Formula  Case  Functional  Remark  Total in-plane IR intensity per cell (both components added) [km/mol]
hydroxylated α-cristobalite SiO2(101) (single silanols, 4.9 OH/nm²)  band of the O-H stretch of hydrogen-bonded OH bonded to Hf (one mode per cell) at the reacting site after the step O-Hf(C5H5)(NMe2)(OH)* + H2O → O-Hf(C5H5)(OH)2* + HNMe2 (earlier: HfCp(NMe2)3 binds at O-H and loses NMe2 as HNMe2, then H2O replaces the grafted group's NMe2 with OH, releasing HNMe2), cell area 1.6 nm²  GGA-PBEsol  not checked against measurements; the product may have lower forms; rough, from few k-points  1300